{"compound": "TiCo7", "space_group": "Fm-3m", "system": "neutral Ti vacancy, 32-atom cell", "method": "GGA-PBEsol", "remark": "doubtful", "density of states N(E) averaged over approximately E_F ± 0.4 eV [states/eV per atom]": 1.257, "spin polarization ratio near the Fermi energy [%]": -44.18, "total magnetic moment per cell [μB]": 36.78, "highest spin magnetic moment among all atomic sites [μB]": 1.543}
{"compound": "In5Al2N3As4", "space_group": "R3m", "method": "r²SCAN", "unit cell dimension a [angstrom]": 3.880, "c lattice constant [angstrom]": 67.39}
{"compound": "Zr5S2", "space_group": "P-1", "system": "neutral interstitial H atom (H_i), 28-site supercell, μ_S at the S-rich limit", "method": "GGA-PBEsol", "defect formation energy [eV]": -0.71}
{"compound": "paramontroseite vanadium dioxide (100) surface", "system": "18.5 Å thick", "method": "r2SCAN+rVV10", "workfunction [eV]": 5.97, "experiment": "VO2 (P21/c): work function = 4.81 eV"}
{"compound": "ordered Sn0.2Ge0.8", "space_group": "I4_1/a", "method": "SevenNet-l3i5 (machine-learned potential)", "remark": "without LO-TO splitting", "ω_max(Γ) [cm^-1]": 225}
{"compound": "TiPdIn", "space_group": "P-62m", "system": "(10-10) surface, 11.0 Å film", "method": "GGA-PBEsol", "density of states N(E) averaged over approximately E_F ± 0.2 eV [states/eV per atom]": 0.924, "spin polarization ratio near the Fermi energy [%]": 6.86, "highest spin magnetic moment among all atomic sites [μB]": 0.623}
{"compound": "Ti2NbZn", "space_group": "I4/mmm", "method": "r²SCAN", "unit cell dimension a [angstrom]": 3.966, "c lattice constant [angstrom]": 8.322}
{"compound": "ordered Mg0.5Cd0.25Zn0.25O", "space_group": "Pm", "method": "HSE", "calculated largest energy gap near the Fermi level [eV]": 2.772, "calculated HOMO-LUMO gap [eV]": 2.772}